DFT results

crystal  space group  system  method  remark  a_iso for calcium-43 [MHz]  anisotropic ⁴³Ca hyperfine constant b (A∥ = a + 2b) [MHz]
C-type Y2O3  -  calcium replacing yttrium next to zirconium replacing yttrium, charge -1, spin 1/2, on the Y site with 6 O at a mean 2.28 Å and the Y site with 6 O at a mean 2.28 Å, about C1 symmetry, nucleus: Ca with 6 O at 2.35 to 2.44 Å, part of the defect, 3.57 Å from the atom with the most spin  DFT-HSE06  the isotropic part lacks core polarization  -0.43  -0.04
wurtzite AlN  P63mc  calcium replacing aluminum next to yttrium replacing aluminum, charge +1, spin 1, about Cs symmetry, nucleus: Ca with 5 N at 2.19 to 2.69 Å, part of the defect, 2.21 Å from the atom with the most spin  PBEsol on HSE06 geometries  the isotropic part lacks core polarization  1.47  -3.45